First-principles data

3C-silicon carbide (F-43m), substitutional O impurity at the C site adjacent to C on the Si site, 3C polytype, charge +1, spin 1/2, about C3v symmetry, nucleus: Si with 4 C at 1.87 to 1.94 Å, 3.05 Å from the atom with the most spin, mean of 6 alike by hybrid DFT (HSE06) (remark: the isotropic part lacks core polarization) => isotropic ²⁹Si hyperfine coupling a -14.2 MHz, axial ²⁹Si hyperfine coupling b (A∥ = a + 2b) -2.08 MHz
c-silicon, Na interstitial adjacent to a Zn substitutional, charge 0, spin 1/2, about Cs symmetry, nucleus: Si with 4 Si at 2.35 to 2.36 Å, 3.75 Å from the atom with the most spin, mean of 2 alike by hybrid DFT (HSE06) (remark: probably depends on the cell's size; the isotropic part lacks core polarization) => isotropic ²⁹Si hyperfine coupling a -14.6 MHz, axial ²⁹Si hyperfine coupling b (A∥ = a + 2b) -5.18 MHz